amorphous In-Ga-O with In:Ga = 1:5, Ga atom (bonded to 4 O; 3.89 Å from the defect) at interstitial H (charge +1; as a hydroxyl; nearest metals Ga at 2.3 Å, Ga at 2.4 Å, Ga at 2.5 Å, Ga at 2.8 Å and Ga at 3.4 Å)
functional: r²SCAN
remark: not checked against measurements; a learned potential made the glass; includes a lasting rearrangement of the glass; without the cell's charged background, about 0.2 eV higher per unit of positive charge; with the core hole its sign may differ
ΔE_B(Ga 1s, initial state) with respect to the pristine-film Ga average: -0.28 eV
initial-state Ga 1s core-level shift (CLS) from the same atom's binding energy in the pristine structure: -0.04 eV

CH₂N(CH₂)CHCH* decomposition to CH₂NCH₂* + C₂H₂* on an Ni-terminated δ-Ni₂Si(100) slab with axes labelled so that b < a < c
functional: harmonic transition-state theory on optB88-vdW//rev-vdW-DF2
remark: the same calculation in rev-vdW-DF2 missed its lab check on barriers
log10 of the rate constant of the forward reaction in s⁻¹ at 200 °C: 3.8
log10 of the rate constant of the forward reaction in s⁻¹ at 300 °C: 5.6
log10 of the rate constant of the forward reaction in s⁻¹ at 400 °C: 6.9
log10(k_rev/s⁻¹) at 300 °C, per site at unit coverages: 4.5

isolated neutral Al–Fe diatomic system, different orbitals for different spins, lowest state found
functional: scalar-relativistic r2SCAN
S² expectation value at an internuclear distance of 1.6 Å: 3.99
S² expectation value at an internuclear distance of 1.8 Å: 4.21
S² expectation value at an internuclear distance of 2 Å: 4.02
S² expectation value at an internuclear distance of 2.2 Å: 4.14

Si, substitutional Au next to substitutional Al, charge -2, atom: Au with 3 Si at 2.36 Å and 1 Al at 2.47 Å, part of the defect
functional: PBEsol ΔSCF on r2SCAN geometries
remark: such values missed their lab check, which had only other elements; the reference defect: the ground state's spin is unsure; one k-point can split like atoms by about 0.3 eV; the frozen core may make Au's shifts too large; less sure, as charge may have moved towards the hole
ΔE_B(Au 4f) relative to Au_Si (q = -1): -0.30 eV

the reaction CHCCHCCF2* → CCCHCCF2* + H* on Al-terminated θ-CuAl2(001)
functional: rev-vdW-DF2
remark: not checked against measurements
ΔE_rxn (species adsorbed separately): 0.49 eV

anatase TiO₂, interstitial Mo atom
functional: r²SCAN
remark: the spin is unsure; a lower state may be missing
number of unpaired spins in charge state +6: 0.0
number of unpaired spins in charge state +5: 1
number of unpaired spins in charge state +3: 1
local magnetic moment on the Mo atom in charge state +5, within its PAW sphere: 0.74 μB
local magnetic moment on the Mo atom in charge state +3, within its PAW sphere: 0.74 μB

SiH₄ on Br-covered, Si-terminated TiSi₂(111) (C54 phase, Br coverage 8.8 nm⁻²), lateral cell area: 1.36 nm²
functional: rev-vdW-DF2
remark: the surface itself rearranges; the layer rearranges into a lower form than its reference; the layer has a lower arrangement that the search missed; the search may have missed a lower arrangement of the layer; may include a further rebuilding of the surface; the layer is metastable
Bader charge on the adsorbate (net): 0.00 e
adsorbate-induced work function change: 0.00 eV
harmonic ν_max of the adsorbate: 2181 cm-1

Mg-substituted SrTiO₃ perovskite (1 Mg replacing Ti, 1 O vacancy, 8-f.u. cell), minimum-energy configuration among those sampled, fully optimized, P1 symmetry, a ≤ b ≤ c in pseudocubic notation
functional: r2SCAN+rVV10
remark: not checked against measurements; its symmetry isn't settled; omits the quantum motion that keeps real SrTiO3 non-polar; includes local shifts around the defects
site-averaged Ti polar displacement δ_a: 0.020 Å
b component of the average Ti polar displacement: 0.017 Å
average c-axis polar displacement of titanium atoms: 0.001 Å

alpha-BeO, interstitial H atom next to a F-on-O substitution, charge-state-specific ground-state geometry
functional: r²SCAN
remark: the pair may not be bound; not checked against measurements
E(2+/0) - E_VBM: 3.50 eV
pressure coefficient of the (+2/0) transition level relative to the valence band maximum: 1 meV/GPa
pressure dependence of the (+2/0) level depth below E_C, d(E_C − E_T)/dP: 48 meV/GPa

NiCl₂ surface with (10-14) orientation, reaction Ni* + 2 Cl* + HNMe2(g) → Ni vacancy + NiCl(NMe2)(g) + HCl(g) at a top Ni atom (originally bonded to 5 Cl), A = 1.44 nm² per surface cell
functional: r2SCAN+rVV10
remark: this method missed its lab check on which materials etch
energy change of the overall reaction per etched atom: 4.09 eV

amorphous InGaZnO4 of low density (5.24 g/cm³), Ga atom (bonded to 4 O; 2.94 Å from the defect) at interstitial H (charge -1; as H on metal; nearest metals In at 1.8 Å, Zn at 2.7 Å, Zn at 2.7 Å, Ga at 2.9 Å and Ga at 3.3 Å)
functional: r²SCAN
remark: such values missed their lab check; a learned potential made the glass; usually not the lowest form at this charge
gallium-71 quadrupolar coupling C_Q: 19.4 MHz
quadrupolar asymmetry parameter η_Q: 0.68

CHC* ⟶ C2* + H* at the Si-terminated (011) facet of PtSi (lattice constants b < a < c)
functional: harmonic transition-state theory on optB88-vdW//rev-vdW-DF2
remark: the same calculation in rev-vdW-DF2 missed its lab check on barriers
log10 of the rate constant of the forward reaction in s⁻¹ at 200 °C: -8.2
log10 of the rate constant of the forward reaction in s⁻¹ at 300 °C: -4.6
log10 of the rate constant of the forward reaction in s⁻¹ at 400 °C: -2.1
log10(k_rev/s⁻¹) at 300 °C, per site at unit coverages: 3.5

bare Cu(111) following chlorine adsorption, 13.7 × 10¹⁴ cm⁻² Cl added, A = 0.66 nm² per surface cell
functional: r2SCAN+rVV10
remark: a rebuilt layer, which a real surface needn't reach
⟨Q_Bader⟩ for added Cl bound to 3 Cu, the highest of which is more than 0.6 Å above it: -0.55 e
mean bond length d_Cl–Cu of an added Cl atom bound to 3 Cu with at least one of them over 0.6 Å higher than itself: 2.338 Å

polar o-HfO₂ with 3.12% of the cations replaced by Ba and 1.56% of the O sites left vacant as compensation, (001) film, equibiaxial strain -3%, one SQS realization, cell contents Hf₃₁BaO₆₃
functional: r2SCAN+rVV10
effective number of nearest neighbors of Ba: 6.8
average length of bonds to Ba: 2.567 Å
effective number of nearest neighbors of Hf: 6.7
average length of bonds to Hf: 2.105 Å
effective number of nearest neighbors of O: 3.3
average length of bonds to O: 2.104 Å

amorphous phase of In-Ga-Zn-O with 2:2:1 cation stoichiometry, O atom (bonded to 1 In, 1 Ga and 1 Zn; 3.30 Å from the defect) at interstitial H (charge +1; as a hydroxyl; nearest metals Ga at 2.4 Å, In at 2.5 Å, Ga at 2.7 Å, Ga at 2.8 Å and In at 3.2 Å)
functional: HSE06 on r2SCAN geometries
remark: such values missed their lab check; a learned potential made the glass
¹⁷O NMR quadrupolar coupling parameter C_Q: 5.36 MHz

complex of PtHF₅ with BH₂F formed when PtF₆ and BH₃ exchange ligands in the gas phase, spin triplet
functional: ωB97X-D3(BJ)
platinum–fluorine distance for the bond that the reaction cleaves: 3.04 Å
Pt-F MBO (bond broken on reaction): 0.02
boron–hydrogen distance for the bond that the reaction cleaves: 3.99 Å
B-H MBO (bond broken on reaction): 0.00
Pt–H distance (bond formed in the reaction): 1.51 Å
Pt-H Mayer bond order (bond formed by the reaction): 0.90

CuCl₂ surface with (001) orientation, ligand transfer Cl* + HCOOH → HCOO* + HCl, which hands HCOO to a top Cu atom (originally bonded to 4 Cl), A = 1.67 nm² per surface cell
functional: rev-vdW-DF2//r2SCAN+rVV10
remark: not checked against measurements; a lower magnetic state may exist; its electronic state is in doubt
adsorption energy before reaction (negative if bound): -0.20 eV
reaction energy at infinite separation of both reactants and products: 0.76 eV
final-state energy before desorption, relative to the separated reactants: 0.56 eV
desorption energy of the volatile product: 0.20 eV

amorphous In2O3, O atom (bonded to 4 In; 3.35 Å from the defect) at an O vacancy holding one H (charge -1; as H on metal; the missing O was bonded to 3 In; nearest metals In at 1.8 Å, In at 1.9 Å, In at 2.2 Å, In at 3.5 Å and In at 3.5 Å)
functional: r²SCAN
remark: not checked against measurements; a learned potential made the glass; it may ionize in a larger cell; metals trap two of the electrons, and in HSE06 such forms are almost never as stable as charge +1; without the cell's charged background, about 0.2 eV higher per unit of positive charge; with the core hole its sign may differ
ΔE_B(O 1s, initial state) with respect to the pristine-film O average: 0.32 eV
initial-state O 1s core-level shift (CLS) from the same atom's binding energy in the pristine structure: 0.18 eV

polar o-HfO₂ with 12.5% of the cations replaced by Y and 3.12% of the O sites left vacant as compensation, cell relaxed to zero stress, single Hf₂₈Y₄O₆₂ SQS, lowest-energy polarization inversion path found with no imposed uniformity, 32 f.u.
functional: HSE06 on r2SCAN+rVV10 geometries
remark: not checked against measurements; its saddle is one of uniform reversal
barrier height for polarization switching: 32.6 meV per formula unit

coherent rutile TiO₂/GeO₂ multilayer with periodic (100) stacking, m = 7 and n = 1 cation layers, stress σ = 0, SG P2/m, parent rutile basis
functional: PBEsol
remark: not checked against measurements
cell parameter a: 4.578 Å
b-axis lattice constant: 4.574 Å
c lattice parameter: 2.929 Å
formula unit volume V_fu: 30.67 Å3
maximum absolute deviation of the lattice angles α, β, γ from 90°: 0.1 degrees

gas-phase reaction CrCl → Cr + Cl
functional: a collision-limit estimate on ωB97M(2)//PBE0-D3(BJ)
remark: not checked against measurements
log10 of an upper bound on the high-pressure rate constant in s⁻¹ at 200 °C: -27.5
log10 of an upper bound on the high-pressure rate constant in s⁻¹ at 300 °C: -20.2
log10 of an upper bound on the high-pressure rate constant in s⁻¹ at 400 °C: -15.0

the reaction SiClF2* → SiClF* + F* on Si-terminated NbSi2(10-12)
functional: rev-vdW-DF2
d_TS(F-Si), breaking bond: 2.13 Å
magnitude of the imaginary frequency at the transition state in the rigid-slab approximation: 58 cm-1
q_ads(TS), net Bader charge: -0.82 e
ΔZPE‡ (forward): -0.02 eV

Rh [Fm-3m], [100] tensile test under a steady hydrostatic tensile preload of 2 GPa, otherwise free to deform, stress and strain zeroed after preloading
functional: r²SCAN
remark: run without spin, though a magnetic state lies lower at the highest stress
H(ε = 1%) − H(ε = 0) in tension: 1.4 meV atom⁻¹
H(ε = 2.5%) − H(ε = 0) in tension: 8.4 meV atom⁻¹
H(ε = 5%) − H(ε = 0) in tension: 32.4 meV atom⁻¹
H(ε = 7.5%) − H(ε = 0) in tension: 69.8 meV atom⁻¹
H(ε = 10%) − H(ε = 0) in tension: 118.3 meV atom⁻¹

alpha-cristobalite SiO₂ (101) surface, single silanol coverage 4.9 /nm², reaction Sn-O-H* + HfCl4 → Sn-O-HfCl3* + HCl (next cycle's ligand exchange; following O-H* + SnCl4 → O-SnCl3* + HCl and then O-SnCl3* + H2O → O-SnCl2(OH)* + HCl and then O-SnCl2(OH)* + H2O → O-SnCl(OH)2* + HCl and then O-SnCl(OH)2* + H2O → O-Sn(OH)3* + HCl; the grafted Sn is bonded to one O and one OH of the surface), lateral cell area of 1.63 nm²
functional: HSE06-D3(BJ)//r2SCAN+rVV10
remark: not checked against measurements
adsorption energy before reaction (negative if bound): -1.86 eV
E_rxn (separated products vs. separated reactants): -0.38 eV
ΔE_rxn from the separated reactants to the separated products, at the most favourable site found: -0.65 eV
product-complex energy relative to the separated reactants (products adsorbed, not yet desorbed): -0.78 eV
desorption energy of the gas-phase product: 0.40 eV

acid dissociation equilibrium [Ga(C₂H₃N₃)(H₂O)₅]³⁺ ⇌ [Ga(C₂H₃N₃)(OH)(H₂O)₄]²⁺ + H⁺ in water, ligand, in any protonation state: 1,2,4-triazole
functional: ωB97M-V/SMD//B3LYP-D4 with 12 explicit outer waters
remark: this method missed its lab check; the method's mean absolute error on like measurements is 1.6 log units
−log₁₀ K_a (T = 25 °C): 4.9
Δ_rG° at 25 °C: 27.7 kJ mol⁻¹

Y,Ta-codoped polar orthorhombic ZrO₂ (Pca2₁) with 3.12% Y and 3.12% Ta on the cation sites, stress-free, single Zr₃₀YTaO₆₄ special quasirandom structure, collective polarization reversal through the nonpolar tetragonal intermediate
functional: PBEsol
remark: the same calculation in r2SCAN+rVV10 missed its lab check; real films switch at far lower fields
intrinsic coercive field from the maximum slope of the switching path, forward: 10.7 MV/cm
ideal coercive field from the steepest point of the switching energy profile, backward: 10.4 MV/cm

gas-phase dissociative ionization e⁻ + Nb(NtBu)Cl3 → NbCl3 + NtBu⁺ (rearranged) + 2 e⁻
functional: ωB97M-V//ωB97X-D3(BJ)
remark: not checked against measurements; the double hybrid and the other functionals disagree
thermodynamic energy threshold E_thr at 0 K: 11.46 eV

MgO, P-on-O substitution, N↑ − N↓ equivalent to 1 μB at q = 0 and 0 μB at q = -1
functional: HISS
remark: such values missed their lab check
0 K emission peak width (FWHM) for capture of a CBM electron by the 0 charge state: 0.67 eV

abstraction reaction IrH(CO)₄ + CH₃ → Ir(CO)₄ + CH₄ in the gas phase
functional: transition-state theory with Eckart tunneling on ωB97M-V//ωB97X-D3(BJ)
remark: not checked against measurements; strong spin-orbit coupling is left out
log10 per-collision reaction probability (HPL, 100 °C): -4.5
log10 per-collision reaction probability (HPL, 200 °C): -4.3
log10 per-collision reaction probability (HPL, 300 °C): -4.2
log10 per-collision reaction probability (HPL, 400 °C): -4.1

reaction of [Ru(H₂O)₆]³⁺ with C₃H₄N₂ in water to yield [Ru(C₃H₄N₂)(H₂O)₅]³⁺ and H₂O, ligand, in any protonation state: pyrazole
functional: r2SCAN-D4/SMD//B3LYP-D4 with no outer waters
remark: the same calculation in ωB97M-V/SMD missed its lab check; the method's mean absolute error on like measurements is 8.8 log units
common logarithm of the equilibrium binding constant at 25 °C: 11.3

intermediate in the aqueous cleavage of the Si-H bond of Si(GeH3)(SiH3)2-H (a cluster model of SiGe) by water, 3 further explicit waters, in pure water, associative path; at this point: adduct
functional: B3LYP-D4/C-PCM
length of the Si–H bond to the leaving group: 1.486 Å
interatomic distance between Si and O in the new bond: 1.797 Å
entering group–reaction centre–leaving group bond angle: 97 degrees

monoclinic HfO₂, interstitial Ag atom, N↑ − N↓ equivalent to 1 μB at q = +2 and 0 μB at q = +1
functional: r²SCAN
remark: one vibration describes it poorly; the host also self-traps holes; from an extrapolated curve; such barriers missed their lab check, and real ones can be far lower
classical barrier for hole capture at charge state +1 (configuration-coordinate diagram): 0.03 eV
ΔE_b for h⁺ capture (Marcus), initial charge state +1: 0.03 eV